First-principles data

A metal with a share of the trapped electrons at an O vacancy (charge 0) in low-density amorphous InGaZnO4 (4.75 g/cm³) was studied in DFT-r2SCAN (remark: such values missed their lab check; a learned potential made the glass; most sites include a lasting rearrangement of the glass), where its magnitude of the ⁶⁷Zn quadrupole coupling constant C_Q, averaged over 7 sites where the metal is Zn equals 32.5 MHz, its minimum magnitude of the ⁶⁷Zn quadrupolar coupling constant C_Q over 7 sites where that atom is Zn equals 13.4 MHz, its maximum magnitude of the ⁶⁷Zn quadrupolar coupling constant C_Q over 7 sites where that atom is Zn equals 46.5 MHz, its 1σ scatter of absolute ⁶⁷Zn C_Q values over 7 sites occupied by Zn equals 15.5 MHz, its size of the quadrupole coupling C_Q of ⁶⁷Zn (mean over the 4 sites where it's bonded to 2 O) equals 44.9 MHz and its size of the quadrupole coupling C_Q of ⁶⁷Zn (mean over the 3 sites where it's bonded to 3 O) equals 16.1 MHz.